DFT results

TiWC in P3m1
functional: SevenNet-l3i5 (machine-learned potential)
energy of formation: -0.5 eV per atom

AlIn2NAs2 in Cm, no. 8
functional: PBE
density: 5.245 g/cm³
mean distance to the nearest neighbour: 2.208 Å
lattice constant a: 13.07 Å
lattice constant b: 3.997 Å
lattice constant c: 5.588 Å
β of the conventional cell: 114.2 °